Calculated properties

PtPS (space group P213) by r2SCAN → average Bader volume of Pt 17.9 Å3, average Bader volume of P 14.0 Å3, average Bader volume of S 17.9 Å3